DFT results

wurtzite ZnO(0001) thin-film capacitor with its top and bottom Pd(111) electrodes shorted together, film thickness 8 cation planes, face-centered cubic palladium strained in-plane to match the film, atomically sharp interfaces, single-domain state | PBEsol on r²SCAN+rVV10 geometries (remark: not checked against measurements; sensitive to spin; a band edge is near the Fermi level in r2SCAN+rVV10, so carriers may spill into the film) | out-of-plane electric field E$_{film}$ (negative if opposed to the polarization P) 0.8 MV/cm
tetragonal (P4mm) PbTiO$_{3}$(001) sandwiched between RuO$_{2}$-terminated SrRuO$_{3}$(001) electrodes under short-circuit conditions, 17 cation planes thick, ending in PbO, cubic perovskite SrRuO3 strained to fit the film, abrupt single-domain model, with Sr in place of all the outermost cations at its top interface, polarized toward the top interface | RPBE on r²SCAN+rVV10 geometries (remark: not checked against measurements; carriers spilled into the film in r2SCAN+rVV10, so barriers and fields reflect a pinned band edge, not the interface) | out-of-plane electric field E$_{film}$ (negative if opposed to the polarization P) -4.0 MV/cm
short-circuited metal-ferroelectric-metal capacitor with (001)-oriented Pca21 Hf$_{0.5}$Zr$_{0.5}$O$_{2}$ and TaN(110) electrodes, thickness: 8 cation planes, alloy: ordered, electrodes: TaN (B1) strained to the film, model: abrupt single-domain, P reference: cubic fluorite | PBEsol on r²SCAN+rVV10 geometries (remark: not checked against measurements) | out-of-plane electric field E$_{film}$ (negative if opposed to the polarization P) -3.4 MV/cm
hexagonal wurtzite AlN(0001) slab between the O-terminated (100) surfaces of two RuO$_{2}$ electrodes shorted together, single-domain film, 8 cation layers, strained rutile RuO$_{2}$ contacts lattice-matched to the film | LDA on r²SCAN+rVV10 geometries (remark: not checked against measurements; an electrode reconstructed; an interface reacted) | out-of-plane electric field E$_{film}$ (negative if opposed to the polarization P) -7.6 MV/cm
short-circuited Pt/PbTiO$_{3}$/Pt heterostructure (tetragonal P4mm film, all layers (001)-oriented), 17 cation planes thick, ending in TiO2, fcc Pt strained to fit the film, abrupt single-domain model, with Zr in place of all the outermost cations at its top interface, polarized toward the top interface | r²SCAN+rVV10 (remark: not checked against measurements; a band edge is near the Fermi level in r2SCAN+rVV10, so carriers may spill into the film) | out-of-plane electric field E$_{film}$ (negative if opposed to the polarization P) 2.2 MV/cm
a shorted capacitor of tetragonal (P4mm) PbZr0.5Ti0.5O3 (001) between SrO-ended SrRuO3(001) electrodes, 17 cation planes thick, ending in (Zr,Ti)O2, ordered alloy, cubic perovskite SrRuO3 strained to fit the film, abrupt single-domain model | PBEsol on r²SCAN+rVV10 geometries (remark: not checked against measurements; sensitive to spin; a band edge is near the Fermi level in r2SCAN+rVV10, so carriers may spill into the film) | out-of-plane electric field E$_{film}$ (negative if opposed to the polarization P) -5.4 MV/cm
a shorted capacitor of wurtzite Al0.67Sc0.33N (0001) between W-ended WN(0001) electrodes, 8 cation planes thick, ordered alloy with zigzag chains of the rarer cation, NiAs-type WN strained to fit the film, abrupt single-domain model | LDA on r²SCAN+rVV10 geometries (remark: not checked against measurements) | out-of-plane electric field E$_{film}$ (negative if opposed to the polarization P) 4.7 MV/cm
hexagonal wurtzite GaN(0001) slab between the N-terminated (111) surfaces of two TaN electrodes shorted together, single-domain film of 8 cation layers, sharp interfaces, rocksalt TaN electrodes strained to the film lattice | self-consistent HSE06 on r²SCAN+rVV10 geometries (remark: not checked against measurements; an electrode reconstructed; a hybrid is unreliable in the metal) | out-of-plane electric field E$_{film}$ (negative if opposed to the polarization P) -2.7 MV/cm
(001) slab of ZrO$_{2}$ in the monoclinic P21/c phase between shorted W(110) capacitor plates, 8 cation planes thick, clamped to the polar phase's lattice, twofold axis a along the polar phase's long axis, bcc W strained to fit the film, abrupt single-domain model | TASK on r²SCAN+rVV10 geometries (remark: not checked against measurements) | out-of-plane electric field strength in the film 0.0 MV/cm
a shorted capacitor of polar (Pca21) Hf0.5Zr0.5O2 (001) between Co-ended CoSi2(001) electrodes, 8 cation planes thick, ordered alloy, fluorite-type CoSi2 strained to fit the film, abrupt single-domain model, polarization counted from cubic fluorite | r²SCAN+rVV10 (remark: not checked against measurements; the electrode is strained by up to 5.1%) | out-of-plane electric field E$_{film}$ (negative if opposed to the polarization P) 6.8 MV/cm
a shorted capacitor of tetragonal (P4mm) BaTiO3 (001) between Pt(001) electrodes, 16 cation planes thick, ending in TiO2 below and BaO above, fcc Pt strained to fit the film, abrupt single-domain model, polarized toward the top interface | RPBE on r²SCAN+rVV10 geometries (remark: not checked against measurements) | out-of-plane electric field E$_{film}$ (negative if opposed to the polarization P) 1.7 MV/cm
wurtzite AlN(0001) thin-film capacitor with its top and bottom Ni(111) electrodes shorted together, film thickness 8 cation planes, face-centered cubic nickel strained in-plane to match the film, atomically sharp interfaces, single-domain state | LDA on r²SCAN+rVV10 geometries (remark: not checked against measurements) | out-of-plane electric field E$_{film}$ (negative if opposed to the polarization P) 1.1 MV/cm
(001)-oriented polar orthorhombic Hf$_{0.5}$Zr$_{0.5}$O$_{2}$ (space group Pca2_1) between short-circuited oxygen-terminated RuO$_{2}$(100) electrodes, 8 cation planes thick, ordered alloy, rutile RuO2 strained to fit the film, abrupt single-domain model, polarization counted from cubic fluorite | PBEsol on r²SCAN+rVV10 geometries (remark: not checked against measurements; sensitive to spin; the film became distorted at an interface) | out-of-plane electric field E$_{film}$ (negative if opposed to the polarization P) -8.2 MV/cm
(001)-oriented polar orthorhombic HfO$_{2}$ (space group Pca2_1) between short-circuited vanadium-terminated VN(111) electrodes, 8-cation-layer film, NaCl-type VN coherently strained to it, single domain, atomically abrupt interfaces, cubic fluorite as the polarization reference | r²SCAN+rVV10 (remark: not checked against measurements) | out-of-plane electric field E$_{film}$ (negative if opposed to the polarization P) 1.9 MV/cm
tetragonal (P4mm) BaTiO$_{3}$(001) sandwiched between RuO$_{2}$-terminated SrRuO$_{3}$(001) electrodes under short-circuit conditions, 17 cation planes thick, ending in BaO, cubic perovskite SrRuO3 strained to fit the film, abrupt single-domain model, with Pb in place of all the outermost cations at its top interface, polarized toward the top interface | RPBE on r²SCAN+rVV10 geometries (remark: not checked against measurements; sensitive to spin; a band edge may be pinned at the Fermi level) | out-of-plane electric field E$_{film}$ (negative if opposed to the polarization P) -2.1 MV/cm
short-circuited Pd/BaTiO$_{3}$/Pd heterostructure (tetragonal P4mm film, all layers (001)-oriented), 17 cation planes thick, ending in TiO2, fcc Pd strained to fit the film, abrupt single-domain model | r²SCAN+rVV10 (remark: not checked against measurements; carriers spilled into the film in r2SCAN+rVV10, so barriers and fields reflect a pinned band edge, not the interface) | out-of-plane electric field E$_{film}$ (negative if opposed to the polarization P) -2.0 MV/cm
shorted FeCAP made of (001)-oriented Pca21 HfO$_{2}$ and Ta(110) electrodes, ferroelectric thickness 8 cation layers, mismatch strain applied to the bcc Ta metal, abrupt junctions, one domain, P referred to centrosymmetric cubic fluorite | TASK on r²SCAN+rVV10 geometries (remark: not checked against measurements) | out-of-plane electric field E$_{film}$ (negative if opposed to the polarization P) 2.9 MV/cm
(001)-oriented polar orthorhombic HfO$_{2}$ (space group Pca2_1) between short-circuited oxygen-terminated RuO$_{2}$(100) electrodes, 8 cation planes thick, rutile RuO2 strained to fit the film, abrupt single-domain model, polarization counted from cubic fluorite | RPBE on r²SCAN+rVV10 geometries (remark: not checked against measurements; an electrode reconstructed; sensitive to spin) | out-of-plane electric field E$_{film}$ (negative if opposed to the polarization P) -8.9 MV/cm
(001)-oriented polar orthorhombic ZrO$_{2}$ (space group Pca2_1) between short-circuited tantalum-terminated TaC(111) electrodes, 8-cation-layer film, NaCl-type TaC coherently strained to it, single domain, atomically abrupt interfaces, cubic fluorite as the polarization reference | TASK on r²SCAN+rVV10 geometries (remark: not checked against measurements) | out-of-plane electric field E$_{film}$ (negative if opposed to the polarization P) 3.6 MV/cm
metal–ferroelectric–metal stack (P4mm PbTiO$_{3}$ (001) film, IrAl (001) electrodes with Ir termination, short-circuited), TiO$_{2}$-terminated film of 17 cation planes, IrAl electrodes (CsCl structure) coherently strained to the film, sharp interfaces, monodomain | RPBE on r²SCAN+rVV10 geometries (remark: not checked against measurements; the electrode is strained by up to 8.3%; carriers spilled into the film in r2SCAN+rVV10, so barriers and fields reflect a pinned band edge, not the interface) | out-of-plane electric field E$_{film}$ (negative if opposed to the polarization P) -2.5 MV/cm
MFM capacitor at 0 V (ferroelectric: Pca21 HfO$_{2}$ (111), both electrodes: Pt (111)), film: 6 cation layers, single domain, electrodes: FCC Pt strained to film, interfaces: abrupt, polarization reference: cubic fluorite | LDA on r²SCAN+rVV10 geometries (remark: not checked against measurements; an electrode reconstructed) | out-of-plane electric field E$_{film}$ (negative if opposed to the polarization P) 0.7 MV/cm
shorted FeCAP made of (111)-oriented Pca21 Hf$_{0.5}$Zr$_{0.5}$O$_{2}$ and Ru(0001) electrodes, 6 cation planes thick, ordered alloy, hcp Ru strained to fit the film, abrupt single-domain model, polarization counted from cubic fluorite, with Nb in place of all the outermost cations and 1/2 O added for each outermost cation at its top interface, polarized away from the top interface | LDA on r²SCAN+rVV10 geometries (remark: not checked against measurements) | out-of-plane electric field E$_{film}$ (negative if opposed to the polarization P) 3.4 MV/cm
capacitor stack at 0 V (film: wurtzite AlN (0001), both electrodes: Ru (0001)), 8 cation planes thick, hcp Ru strained to fit the film, abrupt single-domain model | TASK on r²SCAN+rVV10 geometries (remark: not checked against measurements; sensitive to the k-mesh) | out-of-plane electric field E$_{film}$ (negative if opposed to the polarization P) 0.7 MV/cm
a shorted capacitor of wurtzite Al0.67Sc0.33N (0001) between Ti-ended TiN(111) electrodes, 8 cation planes thick, ordered alloy with zigzag chains of the rarer cation, rock-salt TiN strained to fit the film, abrupt single-domain model, with 1/3 N removed for each outermost cation at its top interface, polarized toward the top interface | r²SCAN+rVV10 (remark: not checked against measurements; the electrode is strained by up to 5.6%) | out-of-plane electric field E$_{film}$ (negative if opposed to the polarization P) -0.1 MV/cm